First-principles data

Compound & System & Functional & Remark & Barrier to permeation (highest point of the easiest path through the glass, relative to the free gas, median over 5 cells) [eV] & Barrier to diffusion (highest point of the easiest path through the glass, relative to the lowest site, median over 5 cells) [eV] \\
\hline
amorphous SiO$_2$ (low density) & one H2 molecule & r2SCAN on r2SCAN+rVV10 geometries & not checked against measurements; the glass is a bond-switching model; in some cells the top is approximate, as no saddle converged, or one of the path's saddles is unconfirmed, so the barrier may be too low & 0.02 & 0.07 \\